First-principles data

Within RPBE, AgMg$_8$Cd$_7$Te$_{16}$(1 0 0) surface (Pm, #6) is found to have a DFT-RPBE adsorption energy E$_{ad}$ of molecularly adsorbed H$_2$O of -0.25 eV.

ScPt$_5$Ga$_2$(0 0 1) surface (I4/mmm, #139) was studied in RPBE, where its DFT-RPBE adsorption energy E$_{ad}$ of molecularly adsorbed H$_2$O equals -0.21 eV.